First-principles data

At the r2SCAN+rVV10 level, Ge(NH2)2F2 (C2/m) shows an average electron effective mass of 0.42 m_e.

According to r2SCAN+rVV10, CaSnI4 (C2/m) has an average electron effective mass of 0.46 m_e.

According to r2SCAN, La3BiO4Se3 (Amm2) has an average electron effective mass of 0.31 m_e.

According to r2SCAN+rVV10, C4H4CoN2O6V2 (C2/c) has an average electron effective mass of 7.50 m_e.

At the r2SCAN level, SnNbF6 (C2/m) shows an average electron effective mass of 6.80 m_e.

At the r2SCAN+rVV10 level, BaCaAsH (P63mc) shows an average electron effective mass of 1.20 m_e.

According to r2SCAN+rVV10, Cs2Pr2PaS6 (C2/m) has an average electron effective mass of 1.10 m_e.

At the r2SCAN level, magnesium dimolybdate (MgMo2O7) (P21/c) shows an average electron effective mass of 3.40 m_e.